According to r2SCAN meta-GGA, La₃CuSnS₇ (P6₃) has a gap slope with pressure of 22.8 meV/GPa, a calculated gap slope with log volume of -1.28 eV, a calculated least direct gap slope with log volume of -1.51 eV and a hydrostatic bulk modulus of 56.0 GPa.